Crystal  Symmetry  System  Functional  Remark  Highest zone-center phonon [cm-1]
Mg3AgCu2  P-3m1  -  PET-OMat-S (machine-learned potential)  without LO-TO splitting  266
TiFeCoGa  F-43m  -  SevenNet-0 (machine-learned potential)  without LO-TO splitting  185
ScPt2Al3  P6/mmm  on the lattice of YPt2Al3  DFT (PBEsol)  without LO-TO splitting  476
NbRuSi  I4mm  -  DFT (PBEsol)  without LO-TO splitting  379